Crystal & Symmetry & System & Method & Theoretical band-gap energy [eV] \\
\hline
tetragonal Co$_{4}$Mn$_{3}$ & I4mm & - & PBEsol+DMFT & 0.0 \\
orthorhombic ordered In$_{0.25}$Al$_{0.75}$As$_{0.25}$Sb$_{0.75}$ & Amm2 & - & Hartree-Fock & 6.3 \\
triclinic C$_{4}$H$_{16}$B$_{5}$NO$_{11}$ & P1 & biaxially strained by -1.5% in the (001) plane & optB86b-vdW & 5.5 \\
monoclinic Hf$_{2}$Te & C2/m & - & HSE06 & 0.0 \\